Calculated properties

HSE06 predicts that the complex formed by a substitutional magnesium impurity at the zirconium site and a substitutional scandium impurity at the zirconium site in monoclinic zirconia (remark: shallow levels aren't counted) has a lowest stable charge of -3 e. HSE06 predicts that In on Hf's site next to Ti on Hf's site in monoclinic HfO2 (space group P21/c) (remark: shallow levels aren't counted) has a lowest stable charge of -3 e.